DFT results

r2SCAN predicts that CaSnSb2O8 (C2/m) (with the lattice vectors of SrSnSb2O8) (remark: doubtful) has a harmonic average of the effective mass of holes over crystal directions of 2.606 m₀.

r2SCAN gives Ba2TlNbO6 (I4/m) (remark: doubtful) a harmonic average of the effective mass of holes over crystal directions of 0.761 m₀.

rVV10 predicts that C12H14N4O2 (P2_1/c) (under an applied pressure of 6 GPa) (remark: doubtful) has a harmonic average of the effective mass of holes over crystal directions of 6.209 m₀.

PBEsol gives ZrGeSiN4 (Imma) (+0.5% biaxial strain in the (001) plane) a harmonic average of the effective mass of holes over crystal directions of 0.721 m₀, an E_strained − E_unstrained of 0.665 meV per atom and a direction-averaged in-plane stress σip (positive for tension) of 2.037 GPa.

PBEsol predicts that BiGa2AlN4 (Aem2) (remark: doubtful: it relaxed to a cell whose proportions differ from the given one's by over 8%) has a harmonic average of the effective mass of holes over crystal directions of 1.366 m₀ and an energy relative to the ordered I-4 structure of 1.407 meV per atom.

AM05 gives BaHfSb2O8 (P-3m1) a harmonic average of the effective mass of holes over crystal directions of 2.391 m₀.

SCAN+rVV10 gives Tl2NbO3F (I4mm) a harmonic average of the effective mass of holes over crystal directions of 1.681 m₀.

PBEsol predicts that AlGaN2 (P3m1) (+2.4% uniaxial strain along [11-20]) has a harmonic average of the effective mass of holes over crystal directions of 0.586 m₀, an E_strained − E_unstrained of 5.420 meV per atom and a uniaxial stress (+ tensile, − compressive) of 6.627 GPa.

r2SCAN predicts that KB3S5 (P1) (remark: doubtful) has a harmonic average of the effective mass of holes over crystal directions of 4.811 m₀.

mTASK gives gallium diiodide (Cm) a harmonic average of the effective mass of holes over crystal directions of 1.117 m₀.

BLYP predicts that Al2STe2 (Imm2) (remark: doubtful) has a harmonic average of the effective mass of holes over crystal directions of 0.831 m₀.

PBEsol gives silver niobate (R-3) a harmonic average of the effective mass of holes over crystal directions of 2.062 m₀.